{"formula": "reaction Al(C2H5)(EtCp)* → Al(EtCp)* + C2H5* on Al/Ru-terminated RuAl(110)", "xc": "rev-vdW-DF2", "remark": "this method puts whole depositions too far uphill; an adsorbate's ring lies on the surface, and has nearly left its metal", "reaction energy relative to isolated adsorbed species, without coadsorbate interactions [eV]": 0.02}